First-principles data

Crystal & Space group & System & Method & Remark & Result \\
\hline
Ge(111), with one H on each top Ge atom & - & etch step (*Ge)3GeH + HF(g) + NH3(g) → (*Ge)3GeF + H2(g) + NH3(g) (HF replacing H, with NH3 as the proton's relay), 1.25 nm² cell & HSE06-D3(BJ)//r2SCAN+rVV10 & its k-points omit Γ, so the gap may be too wide & calculated electronic band gap of the thin slab prior to the step, with surface states included 1.82 eV; energy of the highest occupied state of the initial slab, referenced to vacuum -4.87 eV; lowest unoccupied level of the slab relative to the vacuum level before reaction -3.05 eV; calculated thin-slab bandgap (transition state, surface states included) 1.78 eV; calculated gap between the highest occupied and lowest unoccupied levels of the thin slab, surface states included, after the step and loss of any gaseous product 1.81 eV; highest occupied energy level of the slab relative to vacuum after the reaction step and removal of any gaseous product -5.17 eV \\
isolated neutral Si–Ag atom pair & - & ΔE = E_pair − ΣE_atom, lowest electronic state identified & scalar-relativistic r2SCAN & not checked against measurements & pair potential V(r) at r = 1.8 Å 0.614 eV; pair potential V(r) at r = 2 Å -1.257 eV; pair potential V(r) at r = 2.2 Å -1.909 eV \\
Al-doped rutile TiO2 with 1 Al replacing Ti and 1 interstitial H per 8 formula units & - & RuO2-clamped (110) epitaxial film, most stable arrangement identified, space group P1, ideal rutile axis convention with a ≤ b & DFT-LDA & not checked against measurements & lattice parameter a 4.396 Å; length of lattice vector b 4.505 Å; c-axis length 3.077 Å; volume per f.u. 30.46 Å3; maximum lattice angle deviation from 90° 1.2 degrees \\
Ga-doped Ag Σ5 (310)[001] symmetric tilt grain boundary (fcc) & - & solute on the Ag site 1.3 Å away from the interface plane, boundary area of 1.07 nm² per solute atom & DFT (r2SCAN) & this method missed its lab check & solute binding energy relative to a substitutional site in bulk Ag, negative if bound -0.27 eV \\
TiAl2 & Cmmm & exchange of a host Al atom with a neighboring Al vacancy, initial site Al 2d, final site Al 4j, 2.86 Å apart, fractional Δr = (0.5, -0.17, 0), lattice parameter a smaller than b & PBEsol + a wind-force scattering model & the same calculation in r2SCAN missed its lab check; the scattering model may not suit this case; its sign is often wrong in transition metals & K (= Z*w·ρ, j ∥ jump direction, negative along the electron flow) -62 micro-ohm cm \\
the reaction SiH3OC(CH3)(CHC(CH3)(O))* → SiH2OC(CH3)(CHC(CH3)(O))* + H* on Pt(111) & - & - & RPBE//rev-vdW-DF2 & not checked against measurements; a lower, chelated state may have been missed & ΔE_rxn (species adsorbed separately) -1.69 eV \\
gaseous TaH2Cl & - & name: chlorodihydridotantalum & binary-encounter-Bethe (BEB) theory on Hartree-Fock orbitals with an ωB97M-V threshold & not checked against measurements; Hartree-Fock's electronic state may differ from DFT's & electron-impact TICS at 10 eV 0.404 Å²; electron-impact TICS at 12 eV 0.826 Å²; electron-impact TICS at 15 eV 2.18 Å²; electron-impact TICS at 20 eV 4.63 Å²; electron-impact TICS at 30 eV 7.41 Å²; electron-impact TICS at 50 eV 9.17 Å² \\
bilayer of α-In2Se3-type In2S3 (fourfold side down) in AbBcA AbBcA stacking & - & stacking listed bottom to top, anions in uppercase & rev-vdW-DF2 & not checked against measurements; rough, as the gap is nearly or fully closed; a layer's own planes slip at some shifts, so it may keep its form only by symmetry; sensitive to the choice of valence shells & energy relative to AbBcA BcCaB stacking 95.06 meV per unit cell; vertical separation between the closest atomic planes of neighboring layers 3.686 Å \\